Ga2Te5 (digallium pentatelluride) [I4/m]
functional: PBEsol+D3(BJ)
orientationally averaged effective hole mass (harmonic average): 0.173 m_0

Ba3CaTe4 [Cmmm]
functional: PBEsol
orientationally averaged effective hole mass (harmonic average): 0.344 m_0

BaSrBiCl [Cm]
functional: LAK
orientationally averaged effective hole mass (harmonic average): 0.485 m_0

K2PdZnCdCl8 [Cm]
functional: r²SCAN
remark: doubtful
orientationally averaged effective hole mass (harmonic average): 4.002 m_0

Cs2Ni3Te4 [Fmmm]
functional: PBEsol
remark: doubtful: the gap is so narrow that the bands may be inverted
orientationally averaged effective hole mass (harmonic average): 0.703 m_0

Zr4S7Se [Cm], sheet, 1L nanosheet
functional: LDA
orientationally averaged effective hole mass (harmonic average): 0.217 m_0

InAl2Ga3Se5S [Cm]
functional: LDA
orientationally averaged effective hole mass (harmonic average): 0.300 m_0

MnC2O6 [R-3]
functional: r2SCAN+rVV10
orientationally averaged effective hole mass (harmonic average): 1.769 m_0
maximum local spin moment: 2.692 Bohr magnetons

Ba3In2O4S2 [I4/mmm]
functional: PBEsol
orientationally averaged effective hole mass (harmonic average): 0.434 m_0
Voigt–Reuss–Hill shear modulus: 33.60 GPa
VRH Young's modulus: 87.66 GPa
C11: 129.6 GPa
C12: 98.96 GPa

InGaAl2B2P6 [P1]
functional: PBEsol
orientationally averaged effective hole mass (harmonic average): 0.284 m_0
Voigt–Reuss–Hill shear modulus: 59.38 GPa
VRH Young's modulus: 148.3 GPa
max. Γ phonon freq. (computed cell): 703.5 cm-1
enthalpy of mixing ΔH_mix from the Cm end members InAlBP3 and GaAlBP3: 7.147 meV per atom
Poisson's ratio ν_H in the Hill approximation: 0.248

Ga2SeS [P2/m], sheet, 2-layer slab
functional: r2SCAN+D3(BJ)
orientationally averaged effective hole mass (harmonic average): 3.726 m_0

Zn4SiGe3O12 [Cm]
functional: r²SCAN
remark: doubtful
orientationally averaged effective hole mass (harmonic average): 2.073 m_0

Bi2SSeI2 [Pm], sheet, 3 layers
functional: rVV10
orientationally averaged effective hole mass (harmonic average): 1.798 m_0

Cs2AlGaC4O12 [P-1]
functional: r²SCAN
remark: doubtful
orientationally averaged effective hole mass (harmonic average): 4.844 m_0

Cu2HfSe3 [P2_1/m], sheet, 1L nanosheet
functional: rVV10
orientationally averaged effective hole mass (harmonic average): 0.537 m_0

KZrSe2F [P2_1/m]
functional: HLE16
remark: doubtful
orientationally averaged effective hole mass (harmonic average): 0.581 m_0